DFT results

Q: What does DFT (PBEsol) give for gallium replacing nickel (Ga(Ni)) in MnNiF4 (Cmmm) (1/4 substitution)?
A: The unit cell dimension a is 6.734 Å, the cell length b is 6.666 Å, the lattice parameter c is 3.219 Å, the mean distance between the dopant and its 6 nearest neighbours is 1.913 Å and the relative change in volume per atom is 2.335 %.

Task: estimate the DFT-LDA result for CsNa2 (P6_3/mmc).
Answer: crystal density 2.033 g cm⁻³, average nearest-neighbor distance 3.920 Å, unit cell dimension a 7.419 Å, lattice parameter c 12.26 Å and mean separation ⟨d⟩ between sodium and its 6 closest neighbors 3.722 Å

Task: estimate the DFT (r2SCAN) result for a (110)-oriented surface of YHg (Pm-3m) (7.8 Å thick).
Answer: average nearest-neighbor distance 3.180 Å, film thickness (nucleus to nucleus) 5.216 Å and shortest interatomic distance d_min 3.160 Å

Task: estimate the DFT-LDA result for antimony replacing germanium (Sb(Ge)) in GeFe2O4 (I4_1/amd) (1/4 substitution).
Answer: unit cell dimension a 5.896 Å, lattice parameter c 8.374 Å, mean distance between the dopant and its 4 nearest neighbours 2.028 Å and relative change in volume per atom 3.310 %

Task: estimate the DFT (PBE) result for Sb substituting for Sn in VFe2Sn (Fm-3m) (25% Sb) (remark: not the ground state).
Answer: density of electronic states g(E) within roughly 0.4 eV on either side of the Fermi level 1.061 states/eV per atom, spin polarisation of the electronic states near the Fermi level 39.73 %, net spin magnetic moment per cell 4.57 μB and largest on-site spin moment 0.787 μB

Task: estimate the PET-OMat-S+D3(BJ) (machine-learned potential) result for In3GaSe3S (Cm) (remark: without LO-TO splitting).
Answer: top zone-centre optical mode 277 1/cm

Task: estimate the DFT (PBE) result for a neutral C-on-Pb antisite (next to 2 C) in Pb4C3Ge (P-4m2) (32-atom cell).
Answer: density of electronic states g(E) within roughly 0.4 eV on either side of the Fermi level 0.185 states/eV per atom

Task: estimate the DFT (PBEsol) result for Ge2SnN4 (Pm) (remark: doubtful).
Answer: formation energy from the elements 0.0 eV/atom

Q: What does SevenNet-l3i5 (machine-learned potential) give for La3LuO4Cl4 (I4mm)?
A: The atomic volume is 19 Å3/atom.

Q: What does DFT (PBEsol) give for Sn substituting for Sb (site 2 of 2) in a sheet of BiSb3O4Br4 (1 in 6)?
A: The calculated widest gap in the density of states around E_F is 0.893 eV and the calculated energy separation between the highest filled and lowest empty states is 0.152 eV.

Q: What does DFT (PBEsol) give for Mo substituting for Ta in Li2TaNbO6 (R3) (1 in 4)?
A: The unit cell dimension a is 5.133 Å, the lattice parameter c is 13.76 Å, the mean distance between the dopant and its 6 nearest neighbours is 1.947 Å and the relative change in volume per atom is -0.394 %.

Task: estimate the DFT (PBEsol) result for neutral copper in an interstitial position (Cu(i)) in Sc2InGaO6 (P-3m1) (30-site supercell).
Answer: maximum host-atom displacement Δr_max 0.811 Å

Q: What does DFT (r2SCAN) give for a neutral indium-on-scandium antisite defect (In(Sc)) (site 1 of 4) in YSc4InN6 (C2) (36-atom simulation cell, with respect to the elemental phases)?
A: The E_f is 4.6 eV.

Task: estimate the DFT (PBEsol) result for the (110) surface of LiMg2Ag (Fm-3m) (7.1 Å film).
Answer: WF 3.8 eV

Q: What does PBE+D3(BJ) give for a neutral indium monovacancy (V(In)) (site 1 of 3) in In3AlP3As (Pm) (32-atom simulation cell, with respect to the elemental phases) (remark: doubtful: it includes the strain energy of another functional's geometry)?
A: The E_f is 4.4 eV.

Task: estimate the PBE+D3(BJ) result for an isolated sheet of MoSeTe (R3m) (2-layer slab) (remark: doubtful).
Answer: E_vac − E_VBM 4.1 eV

Q: What does hybrid DFT (HSE06) give for an isolated sheet of Ni2SbPS6 (P31m) (1L) (remark: doubtful)?
A: The WF is 6.3 eV.

Q: What does vdW-DF-cx give for a (11-20)-oriented surface of InGaAsSb (P3m1) (6.5 Å thick)?
A: The E_vac − E_VBM is 5.0 eV.

Q: What does PBE+D3 give for a neutral native oxygen interstitial (O(i)) in alpha-gallium sesquioxide (R-3c) (in the gallium-rich limit, using a cell of 40 atoms) (remark: doubtful: it includes the strain energy of another functional's geometry)?
A: The E_f is 6.3 eV.

Q: What does DFT (PBEsol) give for the (100) surface of LaNi2Ge2 (I4/mmm) (8.3 Å film)?
A: The surface energy γ is 1.4 J/m².

Task: estimate the DFT-LDA result for the (001) surface of CoAl4 (I4/m) (3.8 Å film) (remark: doubtful).
Answer: density of electronic states g(E) within roughly 0.2 eV on either side of the Fermi level 0.652 states/eV per atom

Task: estimate the r2SCAN+rVV10 result for Bi substituting for Pb in 4H-PbI2 (P63mc) (1 in 8) (remark: doubtful: it includes the strain energy of another functional's geometry).
Answer: substitution energy 2.1 eV

Q: What does PBE+D3(BJ) give for an isolated sheet of ScSbTe3 (P2/m) (3-layer slab) (remark: doubtful: the gap is so narrow that the bands may be inverted)?
A: The electron effective mass is 0.27 m₀.

Q: What does PET-OMat-S (machine-learned potential) give for a (11-20)-oriented surface of InGaAlAs3 (P3m1) (6.2 Å thick)?
A: The surface energy γ is 0.6 J/m².